{"compound": "MgAuGa2", "space_group": "Cmcm", "method": "DFT (r2SCAN)", "shear modulus [GPa]": 28.1, "Young's modulus [GPa]": 76.0, "Poisson ratio": 0.35, "density [g/cm³]": 8.36, "hydrostatic bulk modulus [GPa]": 85.4, "universal anisotropy index": 2.4}
{"compound": "La2PtAgZn", "space_group": "P21/m", "method": "DFT (r2SCAN)", "shear modulus [GPa]": 14.3, "Young's modulus [GPa]": 39.4, "Poisson ratio": 0.38, "density [g/cm³]": 8.61, "hydrostatic bulk modulus [GPa]": 51.8, "universal anisotropy index": 1.4}
{"compound": "Mg2RhGa", "space_group": "P63/mmc", "method": "DFT (r2SCAN)", "shear modulus [GPa]": 36.6, "Young's modulus [GPa]": 96.5, "Poisson ratio": 0.32, "density [g/cm³]": 5.26, "hydrostatic bulk modulus [GPa]": 84.2, "universal anisotropy index": 0.22}
{"compound": "thallium indium sulfide-III", "method": "DFT (r2SCAN)", "shear modulus [GPa]": 25.2, "Young's modulus [GPa]": 65.2, "Poisson ratio": 0.30, "density [g/cm³]": 6.59, "hydrostatic bulk modulus [GPa]": 53.4, "universal anisotropy index": 0.05}
{"compound": "Sr2Pd2Ga3", "space_group": "C2/m", "method": "DFT (r2SCAN)", "shear modulus [GPa]": 18.5, "Young's modulus [GPa]": 49.3, "Poisson ratio": 0.33, "density [g/cm³]": 5.96, "hydrostatic bulk modulus [GPa]": 48.7, "universal anisotropy index": 3.0}
{"compound": "Co2ZrGe4O12", "space_group": "P4/nbm", "method": "r2SCAN+U", "shear modulus [GPa]": 63.2, "Young's modulus [GPa]": 166, "Poisson ratio": 0.31, "density [g/cm³]": 5.22, "hydrostatic bulk modulus [GPa]": 149, "universal anisotropy index": 0.03}
{"compound": "LaRuAl4Si2", "space_group": "P4/mmm", "method": "DFT (r2SCAN)", "shear modulus [GPa]": 58.5, "Young's modulus [GPa]": 148, "Poisson ratio": 0.26, "density [g/cm³]": 4.60, "hydrostatic bulk modulus [GPa]": 104, "universal anisotropy index": 0.03}
{"compound": "MgGe2Te3", "space_group": "Immm", "method": "r2SCAN+rVV10", "shear modulus [GPa]": 37.2, "Young's modulus [GPa]": 90.8, "Poisson ratio": 0.22, "density [g/cm³]": 5.82, "hydrostatic bulk modulus [GPa]": 53.9, "universal anisotropy index": 0.95}
{"compound": "V4Co2N", "space_group": "Fd-3m", "method": "DFT (r2SCAN)", "shear modulus [GPa]": 123, "Young's modulus [GPa]": 316, "Poisson ratio": 0.28, "density [g/cm³]": 7.13, "hydrostatic bulk modulus [GPa]": 240, "universal anisotropy index": 0.00}
{"compound": "V10Si6P", "space_group": "P-31m", "method": "DFT (r2SCAN)", "shear modulus [GPa]": 134, "Young's modulus [GPa]": 328, "Poisson ratio": 0.23, "density [g/cm³]": 5.38, "hydrostatic bulk modulus [GPa]": 199, "universal anisotropy index": 0.08}
{"compound": "YCu3S3", "space_group": "P-31m", "method": "DFT (r2SCAN)", "shear modulus [GPa]": 38.4, "Young's modulus [GPa]": 100, "Poisson ratio": 0.31, "density [g/cm³]": 5.12, "hydrostatic bulk modulus [GPa]": 86.7, "universal anisotropy index": 0.62, "measured": "YCu3S3 (trigonal, P-3): density 4.7 g/cm³ (pycnometric)"}
{"compound": "lithium metagermanate", "space_group": "Cmc21", "method": "DFT (r2SCAN)", "shear modulus [GPa]": 44.9, "Young's modulus [GPa]": 112, "Poisson ratio": 0.25, "density [g/cm³]": 3.53, "hydrostatic bulk modulus [GPa]": 75.5, "universal anisotropy index": 0.10, "measured": "density 3.53 g/cm³ (294 K)"}